DFT results

crystal, space group, system, functional, calculated electronic band gap [eV], experimental value
SrSnN, P4/nmm, -, r²SCAN, 0.00, -
Mo2ZrN, Cmmm, -, HISS, 0.00, -
BaAuIn2Ge, I4mm, at the lattice parameters of BaAuAl2Ge, HSE06, 0.00, -
As2SSe2, R-3m, -, HSE06+D3, 0.96, As2SSe2 (amorphous): optical gap 1.94 eV
Sc3TiSn2N2, P3m1, -, optB88-vdW, 0.00, -
Sr2Pt2Si5Ge, Amm2, -, PBEsol, 0.00, -
SrHfO3, R-3, at the lattice parameters of CaHfO3, PBEsol, 4.66, "unstrained SrHfO3 (cubic perovskite, Pm-3m): band gap 6.1 eV"
Cd3Al2Se6, R3, -, DD-RSH-CAM, 2.90, -
Lu3As2S, P-3m1, at the lattice parameters of Sc3As2S, HSE06, 0.00, -
Al3P2As, Cm, -, GW (G0W0 from r2SCAN), 2.21, -
MgY2Ir2, Immm, at 1.5 gigapascals, HSE06, 0.00, -
Li3Sb, Fm-3m, -, evGW0@PBEsol, 1.36, band gap 1.25 eV (β)
Ba3Bi2O5Se, P4/mmm, at the lattice parameters of Ba3In2O5Se, HSE06, 0.69, -
Zr6CSb, R-3, -, optB88-vdW, 0.00, -
Ca2ScTaO6, Fm-3m, -, evGW@r2SCAN, 6.13, -
NbV4W, F-43m, -, PBEsol+SOC, 0.00, -